{"compound": "rubidium thallium indium selenide RbTlIn₂Se₄", "space_group": "No. 97", "method": "r²SCAN+rVV10", "density [g/cm³]": 6.04, "energy above competing phases [meV/atom]": 3, "cohesive energy [eV/atom]": 3.30}
{"compound": "Rb5Cu5O8(O2)2", "space_group": "C2/m", "method": "r²SCAN+U", "density [g/cm³]": 3.23, "energy above competing phases [meV/atom]": 76}
{"compound": "intermetallic NiCuAl₃", "space_group": "No. 164", "method": "r²SCAN", "phonon-limited resistivity at 300 K along the best direction in r2SCAN, with any correction for spin-orbit coupling [μΩ cm]": 4.31}
{"compound": "VMn5Al2Si10", "space_group": "P2", "method": "r²SCAN", "energy of formation [eV/atom]": -0.25}
{"compound": "(NF3)(CF4)", "space_group": "R3m", "method": "BSE on r²SCAN", "linear dichroism of the N K edge [Mb]": 19.23, "depth of the N K edge's first peak under the conduction band by the Bethe-Salpeter equation [eV]": 10.1}
{"compound": "intermetallic FeCo₆Pt₃", "space_group": "No. 12", "method": "r²SCAN", "volume [Å³/atom]": 12.5}
{"compound": "titanium tin oxide TiSn₂O₄", "space_group": "No. 135", "method": "r²SCAN+rVV10", "remark": "with spin-orbit coupling", "energy above competing phases [meV/atom]": 32}
{"compound": "rubidium vanadium chloride RbVCl₆", "space_group": "No. 15", "system": "(10-1)-oriented surface", "method": "r²SCAN+rVV10", "surface energy [J/m2]": 0.17}
{"compound": "zirconium tantalum nitride Zr₇TaN₈", "space_group": "No. 194", "method": "r²SCAN", "bulk modulus [GPa]": 270}
{"compound": "VS3", "space_group": "P21/m", "system": "(001) surface", "method": "r²SCAN+rVV10", "surface energy [J/m2]": 0.18}
{"compound": "Sn₂P₂S₆", "space_group": "No. 148", "method": "HSE06+D3", "energy of formation [eV/atom]": -0.36}
{"compound": "V₂SiO₅", "space_group": "No. 70", "system": "species: ice, start: crystal", "method": "r²SCANh", "energy given off in reacting with ice [eV per molecule]": 0.11, "mass that the first step takes up from ice [%]": 8.6}
{"compound": "intermetallic MoZn₃Ga₃", "space_group": "No. 166", "method": "r²SCAN", "density [g/cm³]": 7.45, "energy above competing phases [meV/atom]": 47, "cohesive energy [eV/atom]": 2.72, "states at Fermi level [per eV per atom]": 0.39}
{"compound": "NaLiMgSiS₄", "space_group": "No. 7", "system": "(10-1)-oriented surface", "method": "r²SCAN+rVV10", "surface energy [J/m2]": 0.57}
{"compound": "scrutinyite-type SnO₂", "system": "temperature: 300", "observed": "SnO2 (P42/mnm): thermal conductivity 0.295 W/(cm K) (ceramic, 314.6 K, 98 wt% SnO2, bulk density 6.62 g/cm3)", "method": "Boltzmann equation in r²SCAN", "mean lattice thermal conductivity in r2SCAN at 300 K [W/(m K)]": 28.0, "lattice thermal conductivity in its worst direction at 300 K by the Boltzmann equation in r2SCAN [W/(m K)]": 25.12, "ratio of the best direction's lattice thermal conductivity to the worst's at 300 K by the Boltzmann equation in r2SCAN": 1.25, "mean width of the phonons, as a share of their frequency, at 300 K by the Boltzmann equation in r2SCAN [%]": 0.70, "share of the lattice thermal conductivity that is tunnelling between modes at 300 K by the Boltzmann equation in r2SCAN [%]": 0.95}
{"compound": "WMo₃As₈Te₈", "space_group": "No. 156", "method": "vdW-DF3-opt2", "volume [Å³/atom]": 25.4}
{"compound": "BaLa₃LuSi₃O₁₃", "space_group": "No. 173", "method": "r²SCAN", "volume [Å³/atom]": 13.9}
{"compound": "barium gallium nitride Ba₃GaN₃", "space_group": "No. 62", "system": "temperature: 300", "method": "Boltzmann equation in r²SCAN", "mean lattice thermal conductivity at 300 K by the Boltzmann equation in r2SCAN [W/(m K)]": 1.36, "lattice thermal conductivity in its worst direction at 300 K by the Boltzmann equation in r2SCAN [W/(m K)]": 0.96, "ratio of the best direction's lattice thermal conductivity to the worst's at 300 K by the Boltzmann equation in r2SCAN": 1.85, "mean width of the phonons, as a share of their frequency, at 300 K by the Boltzmann equation in r2SCAN [%]": 4.48, "share of the lattice thermal conductivity that is tunnelling between modes at 300 K by the Boltzmann equation in r2SCAN [%]": 19.96}
{"compound": "KAl₂GeAs", "space_group": "No. 62", "method": "r²SCAN+rVV10", "volume [Å³/atom]": 23.3}
{"compound": "intermetallic MgRhBi", "space_group": "No. 14", "method": "r²SCAN+rVV10", "volume [Å³/atom]": 20.3}
{"compound": "Sc4AsTe3", "space_group": "Cmmm", "system": "(201) surface", "method": "r²SCAN", "surface energy [J/m2]": 0.43}
{"compound": "niobium phosphide NbP₂", "space_group": "No. 36", "method": "r²SCAN", "energy of formation [eV/atom]": -0.71}
{"compound": "lanthanum aluminum nitride LaAlN₂", "space_group": "No. 14", "method": "HSEsol, of the electrons alone, at long wavelengths", "refractive index": 2.419, "birefringence": 0.034}
{"compound": "Zr4MoTc7", "space_group": "P-3m1", "system": "spin-orbit: if heavy", "method": "r²SCAN", "logarithmic mean energy of the phonons that couple in r2SCAN, with any correction for spin-orbit coupling [meV]": 13.1, "London penetration depth without defects in r2SCAN, with any correction for spin-orbit coupling [nm]": 78, "coherence length without defects in r2SCAN, with any correction for spin-orbit coupling [nm]": 11, "spread of the superconducting gap over the Fermi surface in r2SCAN, with any correction for spin-orbit coupling [%]": 23, "product of λ and the phonons' mean square energy in r2SCAN, with any correction for spin-orbit coupling [meV²]": 346}